Simulation summary

Formula, Space group, System, Method, Result
La₄IrRh₃Au₂, Cm, +2.25% uniaxial strain along [100], HSE06, electronic density of states near the Fermi level (within about 0.2 eV) 0.428 states/eV per atom; strain energy 2.374 meV atom⁻¹; applied uniaxial stress (σ > 0 for tension) 1.396 GPa
Hf₄Se₇Te, P3m1, -3% biaxial strain in the (0001) plane, r2SCAN+D3(BJ), atomic volume 24.7 Å3/atom